Task: estimate the r²SCAN result for Nd₂Zr₂O₅S₂ (I4/mmm).
Answer: electron effective mass 0.61 electron masses

Task: estimate the r²SCAN+rVV10 result for C₈H₅NOS₂ (Pna2₁).
Answer: electron effective mass 4.10 electron masses

Task: estimate the r²SCAN+rVV10 result for Fr2NiP2 (Cmcm).
Answer: electron effective mass 0.67 electron masses

Task: estimate the r²SCAN+U result for potassium nickel fluoride (K₄Ni₃F₁₀) (I4/mmm).
Answer: electron effective mass 4.20 electron masses